crystal, system, theory, remark, B_H [GPa], VRH shear modulus [GPa]
Tb-doped polar orthorhombic HfO2 (Pca2₁) with Tb on 6.25% of cation sites and charge-compensating vacancies on 1.56% of O sites, "stress-free, one quasi-random Hf30Tb2O63 cell", DFT-PBEsol, not checked against measurements, 211, 103
polar Pca2₁ phase of ZrO2 with 3.12 cat.% Al and Cl on 1.56% of anion sites, "stress-free, one quasi-random Zr31AlO63Cl cell", DFT-PBEsol, not checked against measurements, 194, 97
polar Pca2₁ phase of ZrO2 with 3.12 cat.% Ge and 3.12 cat.% Ce, "stress-free, one quasi-random Zr30GeCeO64 cell", r²SCAN+rVV10, not checked against measurements, 203, 101